Simulation summary

[r2SCAN] amorphous In-Ga-Zn oxide (In:Ga:Zn = 3:2:1), O atom (bonded to 2 In and 1 Zn; 3.59 Å from the defect) at an O vacancy (charge 0; the missing O was bonded to 1 In, 2 Ga and 1 Zn; nearest metals In at 1.6 Å, Ga at 1.6 Å, Ga at 2.7 Å, Zn at 3.1 Å and Ga at 3.2 Å) (remark: such values missed their lab check; a learned potential made the glass; the structure isn't a minimum in HSE06): NQCC C_Q for ¹⁷O = 4.96 MHz, electric field gradient asymmetry parameter = 0.39
[G0W0@ωB97X-D3(BJ)//ωB97X-D3(BJ)] gaseous Ta(NtBu)(NEtMe)2, name: (tert-butylimido)bis(ethylmethylamido)tantalum (remark: not checked against measurements): vertical ionization energy from occupied level 19 (counted from the HOMO, degenerate levels as one) = 15.7 eV, vertical ionization energy from occupied level 20 (counted from the HOMO, degenerate levels as one) = 15.9 eV, vertical ionization energy from occupied level 21 (counted from the HOMO, degenerate levels as one) = 16.3 eV, vertical ionization energy from occupied level 22 (counted from the HOMO, degenerate levels as one) = 17.1 eV, vertical ionization energy from occupied level 23 (counted from the HOMO, degenerate levels as one) = 19.3 eV, vertical ionization energy from occupied level 24 (counted from the HOMO, degenerate levels as one) = 21.5 eV
[HSE06] HfO₂ (space group Pca2₁), complex of a substitutional titanium impurity at the hafnium site and the oxygen vacancy (Ti_Hf–V_O), charge -2, spin 1, on the O site with 4 Hf at a mean 2.18 Å, about C1 symmetry, nucleus: O with 2 Hf at 2.04 Å and 1 Ti at 2.19 Å, 2.19 Å from the atom with the most spin (remark: the electron may be partly the host's own; the sign means little, as η is near 1): ¹⁷O NQCC = -1.24 MHz, asymmetry parameter η = 0.97
[rev-vdW-DF2] loss of one O atom from adsorbed RuO₄ to the Ru(101̄5) surface, leaving RuO₃* and O*, at a CO precoverage of 8.9 per nm², 1.35 nm² cell (remark: this method missed its lab check on clean surfaces' barriers; the layer rearranges into a higher form than its reference, and a lower one may exist; the barrier may be too high, as the path starts above the reactants' lowest state; the search may have missed a lower arrangement of the layer; the saddle is mainly another motion than the bond's breaking): E_a from the adsorbed reactant = 0.27 eV